Computed values

[r²SCAN] Cu5Si (space group Cm): mean atoms-in-molecules (AIM) basin volume for Cu = 11.3 Å3, mean atoms-in-molecules (AIM) basin volume for Si = 12.8 Å3
[r²SCAN] Ir₂In₃ (space group Immm, No. 71): elastic tensor component C11 = 246 GPa, elastic tensor component C12 = 125 GPa, elastic tensor component C13 = 113 GPa, elastic tensor component C22 = 302 GPa, elastic tensor component C23 = 88.9 GPa, elastic tensor component C33 = 149 GPa